First-principles data

Within PET-OMAD-S (machine-learned potential), Sc₂BN₃ (#12) (remark: without LO-TO splitting) is found to have a highest zone-center phonon frequency of 1038 cm⁻¹.